Simulation summary

| Compound | Case | Functional | Remark | Result |
|---|---|---|---|---|
| amorphous In-Ga-Zn oxide (In:Ga:Zn = 3:1:1) | O atom (bonded to 2 In and 1 Zn at 1.88 to 2.09 Å), defect-free, quenched sample 2 | HSE06 on r2SCAN geometries | such values missed their lab check; a learned potential made the glass | C_Q (e²qQ/h) of ¹⁷O 5.78 MHz |
| clean ruthenium (0001) surface | reaction OMe* → O* + CH3* (ligand's decomposition on a metal; following MeOH → OMe* + H), 1.01 nm² surface cell | transition-state theory on RPBE//r2SCAN+rVV10 | - | log10 k (k in s⁻¹) at 100 °C -4.1; log10 k (k in s⁻¹) at 200 °C -0.5; log10 k (k in s⁻¹) at 300 °C 1.9; log10 k (k in s⁻¹) at 400 °C 3.6 |
| pristine (111) facet of Ag | ordered monolayer of the thiol C6H5F9S (R-SH → RS* + ½ H2, R = 1H,1H,2H,2H-perfluorohexyl) | rev-vdW-DF2 | this kind of calculation missed its lab check; without the metal adatoms that real thiolates bind | packing density with the lowest energy per molecule among 2.32, 2.78 and 3.47 2.32 molecules/nm² |
| pristine tungsten (110) substrate | F atom (bonded to W of the surface; one of 2 alike) of reacted SF6 (split into FS (on W) and 5 × F (on W)), θ = 0.88 nm⁻² | r2SCAN ΔSCF on r2SCAN+rVV10 geometries | its lab check passed, but had no case like this; other products may be lower | EB(F 1s) (EF = 0, calibrated to one experimental line) 683.50 eV |